Computed values

Y/V co-substituted Pca2₁ ZrO₂ (Y on 6.25% of cation sites, V on 6.25% of cation sites), stress-free, one quasi-random Zr28Y2V2O64 cell, single domain, axis 1 the long one and 3 along the polarization as counted from fluorite | DFT-r2SCAN (remark: not checked against measurements; the polar phase is strongly distorted) | e31: -1.53 C m⁻² | e32: -4.26 C m⁻² | e15: -0.52 C m⁻² | e24: 1.16 C m⁻²